Simulation summary

compound  symmetry  functional  bulk modulus [GPa]
TbCu(SO4)(OH)3  Pnma  r2SCAN+U  85
BaCd$_2$(PO$_4$)$_2$  R$\bar{3}$  r2SCAN  70
MnFe2Co3  P4/mmm  r2SCAN  207
Ni7(TeO3)6Cl2  R-3  r2SCAN+U  55
K$_2$NaYF$_6$  Fm$\bar{3}$m  r2SCAN  42
TiFeNi$_6$  P4/mmm  r2SCAN  213
GaOF  Pnma  r2SCAN  130
Ni$_2$MnTe$_3$  P2$_1$/m  r2SCAN  21